When F_{O} in zircon (ZrSiO4) (charge 0, spin 1/2, about Cs symmetry, nucleus: O with 1 Si at 1.63 Å and 2 Zr at 2.20 to 2.26 Å, 2.26 Å from the atom with the most spin) is calculated with DFT-HSE06 (remark: this charge is never the stable one), the ¹⁷O isotropic hyperfine coupling constant is 6.10 MHz, the anisotropic part b of the ¹⁷O hyperfine interaction (A∥ = a_iso + 2b) is -0.65 MHz, the ∫(ρ↑ − ρ↓) dV over the atom's Voronoi cell is 0.028 electrons, the PAW-sphere s spin population of the atom is -0.001 electrons and the site-projected net spin of p character (PAW sphere) is -0.006 electrons.
When the attack of OH⁻, accompanied by N(CH3)4⁺, that cleaves the Si–O bond of Si(OH)F2-OSi(OH)3 (a molecular model of SiO2) in water (3 further explicit waters, etchant at 1 mol/L, its parts already together, associative path) is calculated with PBE0-D3(BJ)/SMD//B3LYP-D4 (remark: this method missed its lab check; the change with temperature is unreliable), the log10 k (Eyring, per bond, k in s⁻¹, 80 °C, 1 M preassociated etchant) is 2.9.
When one He atom in glassy SiO_x at x = 1.5 (Si44O66 structural model) (at one cell's lowest site, centred 3.1 Å from the nearest atom of the undisturbed glass, closest contact He to O 3.11 Å) is calculated with rev-vdW-DF2 on r2SCAN+rVV10 geometries (remark: not checked against measurements; the glass is a bond-switching model), the E(host + dissolved gas) − E(host) − E(free gas) is -0.06 eV.
When the reaction Si2H6(g) + H* → SiH3* + SiH4(g) (exchange with a surface group; the molecule's Si atom bonds to the surface group's H atom, and the rest of the molecule stays on the surface) at a surface P atom on GaP (001) 2x2 with H surface termination (one H on each dimer, 1.18 nm² cell) is calculated with r2SCAN+rVV10, the out-of-plane dipole moment change per cell from the starting surface to the transition state (outward positive) is -0.03 e Å, the Hirshfeld partial charge of the reacting P at the TS is -0.06 e, the Hirshfeld partial charge of the reacting H at the TS is -0.04 e and the change in outward dipole moment per cell from the pre-reaction to the post-reaction surface (any gaseous product removed) is 0.09 e Å.
We ran rev-vdW-DF2//r2SCAN+rVV10 on the ligand transfer F* + AlCl(CH3)2 → Cl* + AlF(CH3)2, which hands Cl to a top Zr atom (originally bonded to 5 F and 3 O; already with 1 Cl in place of as many F) on fluorinated monoclinic ZrO2(-111), with 18.0 F per nm² (1.33 nm² cell) (remark: not checked against measurements; the ligand ends on another atom; the starting surface has a lower form; the surface is metastable, as it has a lower form) and found that its energy of the separated products relative to the separated reactants is 0.05 eV and its E_des of the gaseous product is 0.73 eV.
When the recoil ejection of Hf(NH3) from the surface of aminated monoclinic HfO2(001), with 3.8 bridging NH2 and 3.8 bridging OH per nm², then modified (added HF: 0.9 per nm²) (kick along the outward normal to the group Hf(NH3) as a whole, which has 5 Hf-O and 1 Hf-F bonds to the surface and whose Hf lies 2.72 Å below the highest atom, 1.06 nm² cell at 0 K) is calculated with r2SCAN molecular dynamics (remark: not checked against measurements), the estimated residual outward kinetic energy of HfFO(NH3)(OH) after escape, for a recoil energy of 21.07 eV is 4.62 eV and the estimated residual outward kinetic energy of HfFO(NH3)(OH) after escape, for a recoil energy of 35.12 eV is 19.87 eV.
When N-vacancy defect near the interface between SiO2 and GaN(1-100) (4.4 Å into the GaN from interface 1, at a site bonded to 4 Ga) is calculated with HISS (remark: one site in one model; shallow levels aren't counted), the stable charge state at the VBM of GaN is 3 e and the q(E_F = E_CBM), GaN is -1 e.
When Hf0.5Zr0.5O2 with the monoclinic P21/c structure and dual cation substitution by Y (12.5%) and Mo (6.25%) (stress-free, one quasi-random Hf13Zr13Y4Mo2O64 cell) is calculated with DFT (LDA), the average clamped static dielectric constant is 19.9, the lowest principal static dielectric constant at constant strain is 15.9, the second-largest principal static permittivity at constant strain is 20.9 and the maximum principal static dielectric constant, strain-clamped is 22.9.
When the Ga_{Sn}-Sb_{Sn} associate in rutile tin dioxide (charge +1, spin 1/2, about Cs symmetry, nucleus: Sn with 6 O at 2.03 to 2.21 Å, 2.21 Å from the atom with the most spin) is calculated with DFT-HSE06 (remark: the isotropic part lacks core polarization), the ¹¹⁹Sn isotropic hyperfine parameter is 96.5 MHz and the anisotropic ¹¹⁹Sn hyperfine coupling constant b (A∥ = a + 2b) is 5.93 MHz.
When CHCOH adsorbed on Al/Cu-terminated η2-CuAl(001) (axes b < c < a) is calculated with r2SCAN+rVV10//rev-vdW-DF2 (remark: the same calculation in rev-vdW-DF2 missed its lab check), the energy of adsorption (negative = exothermic) is -2.65 eV and the E_form (ref. CH4(g), H2O(g), H2(g)) is 3.34 eV.
When the recoil ejection of Al from the surface of fluorinated α-Al2O3(0001) (terminal F 5.1 nm⁻², bridging F 5.1 nm⁻²) (kick along the outward normal to the Al atom, which has 5 Al-O and 1 Al-F bonds to the surface and lies 3.24 Å below the highest atom, 1.37 nm² cell at 0 K, one trajectory after a recoil of 24.94 eV) is calculated with r2SCAN molecular dynamics, the displacement of Al along the outward surface normal after 78.66 fs is 6.56 Å and the displacement of Al along the outward surface normal after 87.36 fs is 7.09 Å.
We ran r2SCAN with a full core hole on an O atom (neighbours Ga at 1.86 Å (which has 4 O), Ga at 1.93 Å (4 O), Ga at 1.97 Å (4 O); 1.86 Å from the defect) at an O vacancy (charge +2; the missing O was bonded to 2 Ga and 1 Zn; nearest metals Ga at 2.0 Å, Ga at 2.4 Å, Zn at 2.7 Å, Ga at 3.5 Å and Ga at 3.7 Å) in a-GaZnO (Ga:Zn = 1:1) (1 eV broadening, energy scale calibrated to ZnO's measured peak) (remark: not checked against measurements; a learned potential made the glass) and found that its peak absorption cross section at the oxygen K edge (1st peak out of 3) is 1.19 Mb, its O K-edge XANES peak height (absolute cross section, 2nd of 3 peaks) is 1.11 Mb and its absolute height of the 3rd of 3 oxygen K-edge absorption peaks is 0.45 Mb.